r²SCAN+rVV10 predicts that the reaction Ga-O + HCl → Ga-Cl + H-O of one molecule with one Ga-O bond in amorphous phase of Ga2O3 (at one 2.03 Å bond picked for a low transition state, with the attacked Ga bonded to 5 O, and the leaving O to 4 Ga at angles of 92°, 94° and 138° to the bond, in the product) (remark: a learned potential made the glass; other bonds change too; the molecule splits at another bond first) has a Bader charge of the attacked Ga of 1.92 e, a Bader charge of the leaving O of -1.32 e, a Bader charge of the molecule's Cl of -0.63 e and a Bader charge of the transferred H of 0.62 e.